Crystal, Symmetry, Theory, Formation energy per atom [eV/atom]
C2H7N7O, "P21/c, no. 14", r2SCAN+rVV10, -0.26
LiRhTeO6, "P-31c, no. 163", r2SCAN, -1.08
C14H14I2N2O2Pt, "P21/c, no. 14", r2SCAN+rVV10, -0.15
V3C2As, "P63/mmc, no. 194", r2SCAN, -0.56
CoBi3, "P21/c, no. 14", r2SCAN+rVV10, 0.13
Pd4AuIn, "C2/m, no. 12", r2SCAN, -0.35
CaV4O10, "Pmm2, no. 25", r2SCAN+U, -2.56
SnBi2Te, "P4/nmm, no. 129", r2SCAN+rVV10, -0.10
Y2Ir3PdSi4, "P-4m2, no. 115", r2SCAN, -1.08
C8H15F3N4O4, "P21, no. 4", r2SCAN+rVV10, -0.64
BaHf(PO4)2, "P-3, no. 147", r2SCAN, -3.10
In3Te4, "P-43m, no. 215", r2SCAN+rVV10, -0.34
Mo15Se19, "R-3c, no. 167", r2SCAN, -0.58
MgAg5, "C2/m, no. 12", r2SCAN, -0.08
Hf5Rh6Pd, Immm, r2SCAN, -0.93
CsCu2OsCl8, "C2/m, no. 12", r2SCAN+rVV10, -0.95
MgV2I6, "C2/m, no. 12", r2SCAN+U+rVV10, -0.92
La2CoSi, "R3m, no. 160", r2SCAN+rVV10, -0.41
La2Ir5B2, "R-3m, no. 166", r2SCAN, -0.77
PdAgZnGa, "F-43m, no. 216", r2SCAN, -0.28
Cs3BaCe2S6, C2/m, r2SCAN+rVV10, -2.03
AgPtTe4, "P2/m, no. 10", r2SCAN+rVV10, -0.20
Sc2FePt9, "P4/mmm, no. 123", r2SCAN, -0.84
La3BiS2, "P-3m1, no. 164", r2SCAN+rVV10, -2.02